[hybrid DFT (HSE06)] HfZr2Cr2N5 (C2/m), (001) surface, 9.8 Å film (remark: doubtful): work function = 2.03 eV
[DFT (LDA)] MoO6Sn2 (P4_2/mnm), (001)-oriented surface, film thickness 19.4 Å (remark: doubtful: it includes the strain energy of another functional's geometry): surface energy = 0.26 J/m²
[SevenNet-0 (machine-learned potential)] Ag2BaSb2 (P4/nmm), (110)-oriented surface, film thickness 4.8 Å: surface energy = 0.35 J/m²
[rev-vdW-DF2] BiSbSeTe2 (Cm), two-dimensional crystal, 1L (remark: doubtful): electron affinity = 4.95 eV
[DFT (PBEsol)] Cd3S4Te4Zn5 (P3m1), Bi(Te) (site 4 of 4), 1-in-12 replacement (remark: doubtful: the moment doesn't fit the electron count, so bands are partly filled on this k-mesh): net spin moment of the cell = 0.762 μB, largest spin moment on one atom = 0.154 μB
[DFT (r2SCAN)] Ag2Co5Ni (Cm), Au(Ag) (next to 2 Ag and 11 Co), 1-in-6 replacement: density of states within about 0.4 eV of the Fermi level = 0.865 states/eV per atom, spin polarisation near the Fermi level = -69.42 %, net spin moment of the cell = 29.95 μB, largest spin moment on one atom = 1.946 μB
[PBEsol+DMFT] ScRu2P2 (I4/mmm): largest lasting moment of a d shell in the paramagnet = 0.027 μB, largest instantaneous moment of a d shell = 1.427 μB, mass enhancement of the quasiparticles = 1.065
[hybrid DFT (HSE06)] BiSc2Te3Y2 (Cmmm): bulk modulus = 65 GPa
[mBEEF] CdIn4P4Se (R3m), (11-20)-oriented surface, film thickness 8.4 Å (remark: doubtful: it includes the strain energy of another functional's geometry): surface energy = 0.57 J/m²
[DFT (PBEsol)] beta-Po, neutral Ar(i), 32-atom supercell, elemental reference states: formation energy = 3.13 eV
[DFT (PBEsol)] BaGaPd2 (R-3m): elastic constant C13 = 33.84 GPa, elastic constant C33 = 82.51 GPa, elastic constant C44 = 13.95 GPa, Poisson's ratio (Hill average) = 0.333, longitudinal speed of sound in a polycrystal = 3.422 km/s, transverse speed of sound in a polycrystal = 1.712 km/s
[DFT (PBEsol)] AuCNS (C2/c): calculated band gap = 2.12 eV
[DFT (PBEsol)] CoCuO3 (R-3), neutral Co(Cu), 40-atom supercell, elemental reference states (remark: doubtful: the cells may be in different spin or electronic states, so their differences needn't come from the stated change): formation energy = -1.24 eV
[DFT (r2SCAN)] NbNiRu2 (P4/mmm), Ta(Nb), 1-in-8 replacement: density of states within about 0.4 eV of the Fermi level = 0.778 states/eV per atom
[DFT (r2SCAN)] Ba2MnSe6Ti (P-3m1), (10-10)-oriented surface, film thickness 12.0 Å (remark: not the ground state): magnetic moment = 0.29 μB per atom
[hybrid DFT (HSE06)] HOSY (P2_1/m), (010)-oriented surface, film thickness 7.7 Å: ionization energy = 5.65 eV